DFT results

formula & symmetry & case & method & result & measured \\
\hline
Ca3GeSe4 & P4/mmm & - & DFT (r2SCAN) & calculated density 4.160 g/cm³; average distance from each atom to its closest neighbor 2.909 Å; a-axis length 4.149 Å; c 11.80 Å; average distance from the Ge site to its 6 nearest neighbors 2.919 Å & - \\
C₁₀H₈Cl₂AgI₂N₂ & P1̄ & (001)-plane biaxial strain: -3.6% & DFT (LDA) & D(E) averaged from about 0.4 eV below to about 0.4 eV above E_F 0.112 states/eV per atom & - \\
Ca₃Zn₃Cd & Imm2 & - & SOGGA11 & D(E) averaged from about 0.2 eV below to about 0.2 eV above E_F 0.731 states/eV per atom & - \\
MgTa₂S₄ & Imm2 & - & hybrid DFT (HSE06) & maximum distance from Mg to its first-shell neighbors 2.616 Å & - \\
BeAl₂SiN₄ & I4̄2m & - & DFT (r2SCAN) & compression modulus 220 GPa & - \\
Sn₂O₃H₂ & R3̄ & - & HSE06+D3 & volume 14.5 Å3/atom & - \\
Sr₃PbSn₂O₉ & P3̄m1 & at 8 GPa & CHGNet 0.3.0 (machine-learned potential) & volume 13.8 Å3/atom & - \\
Cs₂Hg₂Br₂I₃Cl & Pm & - & DFT (PBEsol) & volume 43.2 Å3/atom & - \\
AuAgCu₂In₂ & P3m1 & - & PET-OMat-S (machine-learned potential) & elastic constant C11 115.7 GPa; elastic constant C12 91.13 GPa; elastic constant C13 59.69 GPa; elastic constant C33 138.9 GPa; elastic constant C44 10.96 GPa & - \\
CrPt & P4/mmm & -3% axial strain in the [001] direction & DFT (LDA) & D(E) averaged from about 0.4 eV below to about 0.4 eV above E_F 1.085 states/eV per atom; highest spin moment of any atom 1.599 μ_B & unstrained CrPt (CuAu (L1_0) type, P4/mmm): ordered moment = 2.24 μB (for Cr, 298 K, neutron diffraction) \\
CaCePd₂As₂ & P3̄m1 & - & DFT (PBEsol) & calculated density 7.429 g/cm³; average distance from each atom to its closest neighbor 2.681 Å; a-axis length 4.296 Å; c 7.593 Å; average distance from the Ce site to its 12 nearest neighbors 3.092 Å & - \\
MoInO₂ & R3̄m & - & DFT (LDA) & theoretical bandgap 0.00 eV & - \\